formula, space group, system, functional, remark, quadrupole coupling eQVzz/h of ¹⁷O [MHz]
HfSiO4, I41/amd, "La on Hf's site next to interstitial H, charge +1, spin 1/2, about C1 symmetry, nucleus: O with 1 Si at 1.66 Å and 2 Hf at 2.19 to 2.30 Å, 2.24 Å from the atom with the most spin", DD-PBE0 on HSE06 geometries, "the defect's images may have set the spin's place; the sign means little, as η is near 1", 4.32